At the r2SCAN+rVV10 level, P_Sn (site 1 of 2) in SnGe3Si [R3m, no. 160] (1 in every 6 substituted) shows a density of states within about 0.4 eV of the Fermi level of 0.158 states/eV per atom.

At the optB88-vdW level, KIrS2 [P-3m1] (remark: doubtful: it includes the strain energy of another functional's geometry) shows an energy of formation of -0.89 eV per atom.

At the DFT (r2SCAN) level, Sc2MoMn(110) surface [P4mm, no. 99] (6.4-Å-thick slab) shows a work function of 3.56 eV.

According to DFT (r2SCAN), Y2NiGe2 [C2/m, no. 12] has a density of states within about 0.4 eV of the Fermi level of 0.605 states/eV per atom.

At the DD-RSH-CAM level, Co_Fe in ferric arsenate [C2, no. 5] (1 in every 4 substituted) shows a calculated gap between filled and empty levels of 6.899 eV, a net spin moment of the cell of 1 μB and a largest spin moment on one atom of 4.282 μB.

According to MACE-MPA-0 (machine-learned potential), TiCu3 [Fm-3m, no. 225] has a volume of 13.2 Å³ per atom.

At the r2SCAN+D4 level, Sr2AgBi(110) surface [Fm-3m, no. 225] (11.2-Å-thick slab) shows a surface energy of 0.59 J/m².

According to r2SCAN+SOC, neutral V_Nb in NbPd4 [I4/m, no. 87] (Nb-rich environment, 40 atoms per supercell) (remark: doubtful: it includes the strain energy of another functional's geometry) has a defect formation energy of 3.13 eV.

At the PBEsol+DMFT level, the (0001) surface of Co2Ni3Cu [P-3m1] (12.1 Å film) shows a calculated band gap of 0.00 eV.

At the DFT (r2SCAN) level, Hf substituting for Nb in NbVO5 [Pmn21] (25% Hf) shows a net spin moment of the cell of 1 μB and a largest spin moment on one atom of 0.787 μB.

At the DFT (r2SCAN) level, NaLiPo2Se2S2 [F222, no. 22] shows a density of states within about 0.4 eV of the Fermi level of 0.217 states/eV per atom and an energy of mixing from NaPoSeS and LiPoSeS in the I-4m2 structure of 2.381 meV/atom.

At the DFT (r2SCAN) level, Au4Al(001) surface [P213, no. 198] (13.8-Å-thick slab) shows a work function of 4.83 eV.

At the MACE-MPA-0 (machine-learned potential) level, neutral V_Cu (site 1 of 2) in K2Cu3Se4O12 [P-1, no. 2] (vs. pure elements, 42 atoms/cell) shows a defect formation energy of 1.62 eV.

At the hybrid DFT (HSE06) level, the (100) surface of CsNaPo [P4/nmm] (13.4 Å film) shows a calculated band gap of 1.95 eV.

At the vdW-DF-cx level, Zn_Al in delta-lithium aluminate (1 in every 10 substituted) shows a net spin moment of the cell of 1 μB and a largest spin moment on one atom of 0.185 μB.

At the rev-vdW-DF2 level, Ti5Ge3 [P63/mcm, no. 193] shows a density of states within about 0.4 eV of the Fermi level of 0.746 states/eV per atom.

At the hybrid DFT (HSE06) level, Se substituting for S in RbAuZnS2 [C2/m] (1 in 12) shows a calculated widest gap near the Fermi level of 2.736 eV and a calculated gap between filled and empty levels of 2.736 eV.

At the DFT (PBEsol) level, Pt_Ag in AgCu6 [R-3, no. 148] (1 in every 4 substituted) shows a density of states within about 0.4 eV of the Fermi level of 0.318 states/eV per atom.

According to N12, CsLiHgSe2 [I-4m2] has a mean electron mass of 0.15 electron masses.

According to DFT (LDA), ZrTiZnGa(100) surface [I-4m2, no. 119] (8.3-Å-thick slab) has a density of states within about 0.2 eV of the Fermi level of 1.065 states/eV per atom.

At the r2SCAN+SOC level, Hf_Zr in ZrAgCu [P-6m2, no. 187] (1 in every 12 substituted) (remark: doubtful: it includes the strain energy of another functional's geometry) shows a substitution energy of 0.22 eV.

At the hybrid DFT (HSE06) level, Sn_Zn in zinc-blende ZnTe (1 in every 16 substituted) shows a calculated widest gap near the Fermi level of 1.196 eV and a calculated gap between filled and empty levels of 1.196 eV. Experimentally, undoped ZnTe (F-43m) has a band gap of 2.3 eV (300 K).

According to DFT (PBEsol), Ti6Sn2O [P-3m1, no. 164] has a density of states within about 0.4 eV of the Fermi level of 1.025 states/eV per atom.

According to DFT (r2SCAN), Au substituting for Pt in PtAg2Cu3 [Cm] (1 in 9) has a substitution energy of 0.43 eV.

At the GLLB-SC level, MgZnCdSe2Te [Cmc21, no. 36] shows a mean electron mass of 0.15 electron masses.

According to DFT (PBEsol), neutral V_As in HfTiAsP [P63mc, no. 186] (supercell of 32 atoms) has a density of states within about 0.4 eV of the Fermi level of 0.418 states/eV per atom.

According to MS1, NbV2Ir5 [Amm2] has an energy of formation of -0.55 eV per atom.

According to DFT (PBEsol), neutral v_Nb in Nb2VPd9 [P4/mmm, no. 123] (supercell of 24 atoms) has a density of states within about 0.4 eV of the Fermi level of 0.670 states/eV per atom, a spin polarisation near the Fermi level of 47.92 %, a net spin moment of the cell of 2.484 μB and a largest spin moment on one atom of 1.578 μB.

According to SOGGA, neutral Sr_Pt (4-fold site) in Sr2Pt3PdSi4 [P-4m2, no. 115] (supercell of 30 atoms) has a density of states within about 0.4 eV of the Fermi level of 0.447 states/eV per atom.

At the DFT (r2SCAN) level, BaCu2InSe2S2 [Fmm2, no. 42] shows a density of 5.229 g/cm³, a mean distance to the nearest neighbour of 2.553 Å, a lattice constant a of 9.453 Å, a lattice constant b of 9.528 Å, a lattice constant c of 8.480 Å and a mean distance from S to its 3 nearest neighbours of 2.464 Å.

At the DFT (PBEsol) level, In3AlP2Sb2 [Amm2, no. 38] shows a bulk modulus of 56 GPa.

According to r2SCAN+rVV10, Al3As2Sb [Pmn21] has a hole mass (harmonic mean over directions) of 0.308 m_e.